According to HSE06, CaNiCu2 (No. 160) has a Debye temperature Θ_D from the average sound velocity of 288.9 K.

At the HSE06+D3(BJ) level, ZrTaSi2Te2 (Imma) shows an E_form of -0.76 eV per atom.

At the r2SCAN+rVV10 level, La2NiSn3 (No. 25) shows a DOS near E_F (about ±0.2 eV) of 0.455 states/eV per atom.

According to r2SCAN, BaPbMgO2Br2 (No. 8) has a hole effective mass (harmonic mean over directions) of 1.968 m0.